DFT results

r²SCAN+rVV10 run on a free-standing (10-10) film of 3 cation layers cut from hexagonal (P-3m1) La2O3, indexed on a 3.9 × 3.9 × 6.1 Å cell, bare (remark: not checked against measurements) finished: average nearest-neighbour bond length in cation plane 1 counted inwards from the surface (mean of upper and lower faces) = 2.380 Å, average nearest-neighbour bond length in cation plane 2 counted inwards from the surface (mean of upper and lower faces) = 2.442 Å